DFT results

SiC4H12 [I-43m]; r²SCAN; volume 11 Å³/atom
W3SeF16 [P-1]; r²SCAN+rVV10; formation energy -2.7 eV/atom
K2TiO2(O2) [C2/c], (20-1) face; r²SCAN; surface energy 0.5 J/m2
Cs3InO3 [P21/c]; HSE; formation energy -1.3 eV/atom
Hf9Ga2C6 [P-31m]; r²SCAN; shear modulus 101 GPa; Young's modulus 246 GPa
Hf2GeSi3 [Amm2]; r²SCAN; volume 17 Å³/atom
AcAl2N3 [Cmc21]; r²SCAN; formation energy -1.5 eV/atom
LiPr2Ni2 [Immm]; r²SCAN; bulk modulus 51 GPa